Calculated properties

At the PBEsol+D3 level, Sb2Te3 (space group R-3m) (-1% biaxial strain in the (0001) plane) shows an E_strain of 1.641 meV/atom and a direction-averaged in-plane stress σ_ip (positive for tension) of -0.794 GPa.

According to MACE-MPA-0 (machine-learned potential), orthorhombic bismuth sesquioxide (space group Fdd2) has an enthalpy of formation of -1.3 eV/atom. When Bi2O3 (monoclinic, P21/c) is measured, the formation enthalpy is -574 kJ/mol (298 K).

At the PBEsol level, trigonal ZnMnO2 (space group P3m1) (no spin) shows a DOS within ~0.4 eV of E_F of 0.800 states/eV per atom.

According to PBEsol, tetragonal TiNbPb2O6 (space group I4mm) has a cell volume per atom of 13 Å³/atom.